Computed values

OFR2 gives Al3AuLa3Si2 (P31m) an electronic DOS in a window of about ±0.4 eV centered on the Fermi energy of 0.468 states/eV per atom.
SG4 gives Ga substituting for Ta in theta-TaN (P-6m2) (1 in 18) an electronic DOS in a window of about ±0.4 eV centered on the Fermi energy of 0.249 states/eV per atom.
r2SCAN predicts that neutral v_Pd (site 1 of 3) in Pd4MgSr2Sb3 (P-4m2) (30-atom cell) has an electronic DOS in a window of about ±0.4 eV centered on the Fermi energy of 0.419 states/eV per atom.
PBEsol predicts that Si_In (next to 4 Ga and 8 In) in BiGaIn6 (P4/mmm) (1 in 24) (remark: doubtful) has an electronic DOS in a window of about ±0.4 eV centered on the Fermi energy of 0.415 states/eV per atom.
PBEsol gives RuMo3 (Pm-3n) an electronic DOS in a window of about ±0.4 eV centered on the Fermi energy of 1.072 states/eV per atom.
HSE06 gives Cu6CdMg3Si2 (P3m1) (remark: doubtful) an electronic DOS in a window of about ±0.4 eV centered on the Fermi energy of 0.173 states/eV per atom.
HSE06 predicts that neutral Hf_Pt (site 1 of 3) in Ga3Pt4HfCa2 (P-4m2) (30-atom cell) has an electronic DOS in a window of about ±0.4 eV centered on the Fermi energy of 0.444 states/eV per atom.
r2SCAN gives In_Ga in GaZn2Sc (P4/mmm) (1 in 8) an electronic DOS in a window of about ±0.4 eV centered on the Fermi energy of 0.511 states/eV per atom.
LDA predicts that neutral v_Nb in Pd6NbSc (P4/mmm) (32-atom cell) has an electronic DOS in a window of about ±0.4 eV centered on the Fermi energy of 0.536 states/eV per atom.
r2SCAN+D3(BJ)-ATM gives Sb substituting for Sn in Zr3Ti3Sn2Si (P-62m) (16.7% Sb) an electronic DOS in a window of about ±0.4 eV centered on the Fermi energy of 0.527 states/eV per atom.
vdW-DF3-opt1 predicts that neutral v_Sb in Pt2La2SbP (P3m1) (24-atom cell) has an electronic DOS in a window of about ±0.4 eV centered on the Fermi energy of 0.484 states/eV per atom.
vdW-DF-cx predicts that V2Hf2C3N (Pmmm) has an electronic DOS in a window of about ±0.4 eV centered on the Fermi energy of 0.541 states/eV per atom.
HSE06 gives Bi3PtNi (P2_1/m) an electronic DOS in a window of about ±0.4 eV centered on the Fermi energy of 0.418 states/eV per atom.
HISS gives Au_Si in BaSi2 (barium silicide) (P6/mmm) (12.5% Au) an electronic DOS in a window of about ±0.4 eV centered on the Fermi energy of 0.322 states/eV per atom.
OFR2 predicts that Zn3Au4Ni (P4/mmm) has an electronic DOS in a window of about ±0.4 eV centered on the Fermi energy of 0.447 states/eV per atom.
r2SCAN+SOC gives a neutral H interstitial in Ga5AlSn (P4/mmm) (28-atom cell) an electronic DOS in a window of about ±0.4 eV centered on the Fermi energy of 0.341 states/eV per atom.
HISS predicts that Hf_Sc in L21 InNi2Sc (1 in 8) has an electronic DOS in a window of about ±0.4 eV centered on the Fermi energy of 0.421 states/eV per atom.
LDA predicts that Cd_Cu in CuUCsS3 (Cmcm) (16.7% Cd) has an electronic DOS in a window of about ±0.4 eV centered on the Fermi energy of 1.084 states/eV per atom, a spin polarisation in the vicinity of the Fermi level of 95.72 %, a total magnetic moment per cell of 13 Bohr magnetons and a maximum local spin moment of 1.878 Bohr magnetons.
r2SCAN+rVV10 predicts that Fe substituting for Au in NbAu2 (P6/mmm) (1 in 18) has an electronic DOS in a window of about ±0.4 eV centered on the Fermi energy of 0.416 states/eV per atom, a spin polarisation in the vicinity of the Fermi level of -25.22 % and a maximum local spin moment of 2.990 Bohr magnetons.
PBEsol predicts that Mn_Co (site 2 of 2) in NiCo2FeSe6 (R3) (1 in 6) has an electronic DOS in a window of about ±0.4 eV centered on the Fermi energy of 0.747 states/eV per atom, a spin polarisation in the vicinity of the Fermi level of -2.45 %, a total magnetic moment per cell of 3.308 Bohr magnetons and a maximum local spin moment of 2.369 Bohr magnetons.
r2SCAN+SOC gives neutral v_Si (next to 2 Ge, 4 Mo, 4 Ru and 4 Si) in Ru3Mo2Si3Ge2 (P2/m) (30-atom cell) an electronic DOS in a window of about ±0.4 eV centered on the Fermi energy of 0.575 states/eV per atom.
SOGGA predicts that Bi_Sb in Ni2La5Sb (Fmmm) (1 in 4) has an electronic DOS in a window of about ±0.4 eV centered on the Fermi energy of 1.248 states/eV per atom.
vdW-DF2 gives Au substituting for Zn in PdAgZnIn (F-43m) (1 in 8) an electronic DOS in a window of about ±0.4 eV centered on the Fermi energy of 0.303 states/eV per atom.
r2SCAN predicts that neutral v_Pd (next to 10 Pd and 2 Pt) in Pd8Pt (I4/mmm) (27-atom cell) has an electronic DOS in a window of about ±0.4 eV centered on the Fermi energy of 1.629 states/eV per atom.